Simulation summary

Within r2SCAN ΔSCF on r2SCAN+rVV10 geometries, an N atom (in C2H8N, which has no bond to the surface; bonded to 2 H and 2 C; donating 2 H bonds to O) of reacted HNMe2 (turned into C2H8N (with H from the slab, with no bond to the surface)) on amorphous SiO2 with 4.1 OH per nm² (coverage 0.69 per nm²) (remark: its lab check passed, but had no case like this; one small patch, and a learned potential made the glass; the surface is metastable, as it has a lower form; other products may be lower) is found to have a binding energy Eb of the nitrogen 1s level with respect to the vacuum level of the surface without adsorbates (calibrated to one measured line) of 406.92 eV.